First-principles data

PBE+D3(BJ) run on MoS7SeTi3 (space group P3m1, no. 156), +3.6% uniaxial deformation along [11-20], cell otherwise fixed finished: energy difference ΔE with respect to the unstrained lattice = 10.68 meV atom⁻¹, σ (uniaxial, tension positive) = 5.277 GPa
PBE run on BaHf2O6Sr (space group Amm2, no. 38) (remark: doubtful) finished: theoretical band gap = 3.66 eV